Simulation summary

compound; space group; case; theory; W_ad on Cu(001) (MLIP energies and geometry, not DFT-relaxed) [J m⁻²]; MLIP wetting ratio with Cu(001) (MLIP-relaxed structure, no DFT relaxation); interface energy with Cu(001) from a machine-learned potential (structure relaxed with that potential, not DFT) [J m⁻²]
PPd4; #65; partner: Cu(001), face: (0 1 0); a learned potential, on a structure that it relaxed and DFT didn't; 3.61; 0.95; -0.01